CsAgIn2O4 in P-3m1 / r²SCANh / computed E_g^dir: 3.07 eV / computed band gap including spin-orbit coupling: 2.11 eV / theoretical density: 7.03 g/cm^3 / E_compound − E_competing phases: 54 meV atom⁻¹
Pu2C3-type dilanthanum tricarbide / DFT (r2SCAN) / mean surface energy of the equilibrium morphology: 0.84 J/m2 / ECS flatness: 1 / elongation of the equilibrium morphology: 1 / Wulff crystal sphericity: 0.97 / ΔE_f (5 nm particle): -0.188 eV/atom